compound & symmetry & theory & result \\
\hline
AuScS2 & R-3m, No. 166 & r2SCAN+rVV10 & density 5.68 g/cm³; cohesive energy 4.91 eV/atom \\
ScHf2N3 & P-3m1, No. 164 & DFT (r2SCAN) & density 10.68 g/cm³; energy above competing phases 11 meV/atom; cohesive energy 7.22 eV/atom; states at Fermi level 0.24 per eV per atom \\
Ni5SiB & P4/nbm & DFT (r2SCAN) & density 8.00 g/cm³; energy above competing phases 27 meV/atom; cohesive energy 5.22 eV/atom; states at Fermi level 0.59 per eV per atom \\
Y4Cu3Bi8 & P-4m2, No. 115 & r2SCAN+rVV10 & density 9.58 g/cm³; energy above competing phases 71 meV/atom; cohesive energy 3.87 eV/atom; states at Fermi level 0.31 per eV per atom \\
Na2TiTe3 & C2/m, No. 12 & r2SCAN+rVV10 & density 4.73 g/cm³; energy above competing phases 3 meV/atom; cohesive energy 3.40 eV/atom \\
Ba2SrTeO6 & C2/m, No. 12 & DFT (r2SCAN) & density 6.12 g/cm³; energy above competing phases -45 meV/atom; cohesive energy 5.08 eV/atom \\
Mg2TiO2(BO3) & Pbam, No. 55 & r2SCAN+U & density 3.54 g/cm³; energy above competing phases -25 meV/atom \\
Ti6Ga2C & P-3m1 & DFT (r2SCAN) & density 5.37 g/cm³; energy above competing phases 44 meV/atom; cohesive energy 5.13 eV/atom; states at Fermi level 0.75 per eV per atom \\
ZrTi2N & P6_3/mmc, No. 194 & DFT (r2SCAN) & density 5.56 g/cm³; energy above competing phases 113 meV/atom; cohesive energy 5.96 eV/atom; states at Fermi level 1.06 per eV per atom \\
Sr2AlCrAsO3 & P4/nmm, No. 129 & DFT (r2SCAN) & density 5.22 g/cm³; energy above competing phases 11 meV/atom; cohesive energy 5.19 eV/atom; states at Fermi level 0.14 per eV per atom \\
Ag2BeSnTe4 & I-42m, No. 121 & r2SCAN+rVV10 & density 5.93 g/cm³; energy above competing phases 57 meV/atom; cohesive energy 3.12 eV/atom \\
Sr4SnO6 & R-3c, No. 167 & DFT (r2SCAN) & density 5.51 g/cm³; energy above competing phases 25 meV/atom; cohesive energy 5.24 eV/atom \\
Cd3O2Cl2 & P21/c & r2SCAN+rVV10 & density 5.73 g/cm³; energy above competing phases 4 meV/atom; cohesive energy 3.12 eV/atom \\
SmBiS3 & Pnma & r2SCAN+rVV10 & density 6.35 g/cm³; energy above competing phases 9 meV/atom \\
Cu5In & P-62m, No. 189 & DFT (r2SCAN) & density 9.19 g/cm³; energy above competing phases 35 meV/atom; cohesive energy 3.63 eV/atom; states at Fermi level 0.28 per eV per atom \\
In2BiAs & I-42d, No. 122 & HSE06+D3 & density 6.76 g/cm³; energy above competing phases 54 meV/atom \\